tetragonal Fe₈Ga in I4/mmm, #139 by DFT-r2SCAN => volume per atom 12 Å3/atom
tetragonal magnesium germanium nitride (MgGeN₂) in I-42d, #122 by DFT-HSE06 => volume per atom 12 Å3/atom
BeCdHgS3 in P3m1 by MACE-MPA-0 (machine-learned potential) => volume per atom 22 Å3/atom
tetragonal Ba₅Ca in P4/mmm, #123 by DFT-r2SCAN => volume per atom 61 Å3/atom
rhombohedral Sc₅C in R-3m, #166 by MACE-MPA-0 (machine-learned potential) => volume per atom 21 Å3/atom
monoclinic Zr₆C₅O in C2/m, #12 by MACE-MPA-0 (machine-learned potential) => volume per atom 13 Å3/atom
hexagonal Y₃AuAl₃Si₂ in P-62m, #189 by DFT-PBEsol => volume per atom 19 Å3/atom
hexagonal Ba₆GaBi₂ in P-62m, #189 by DFT-r2SCAN => volume per atom 44 Å3/atom
monoclinic Ca₂La₂Pd₂CuAg in Cm, #8 by optB88-vdW => volume per atom 25 Å3/atom
monoclinic Sc₅SiSeS₄ in C2/m, #12 by DFT-PBEsol => volume per atom 19 Å3/atom
tetragonal Ni₅GeS₂ in I4/mmm, #139 by r2SCAN+rVV10 => volume per atom 13 Å3/atom
orthorhombic ScNiGa in Imma, #74 by PET-OMat-S (machine-learned potential) => volume per atom 15 Å3/atom
tetragonal NbMo₄Cr in P4/mmm, #123 by DFT-PBEsol => volume per atom 15 Å3/atom
orthorhombic Sc₆Zn₅Si in Cmmm, #65 by PET-OMAD-S (machine-learned potential) => volume per atom 18 Å3/atom
monoclinic Mg₂Ge₂PSbAs₂ in C2, #5 by DFT-HSE06 => volume per atom 25 Å3/atom
monoclinic ZnCd₄Se₂Te₃ in Cm, #8 by Stillinger-Weber (force field) => volume per atom 30 Å3/atom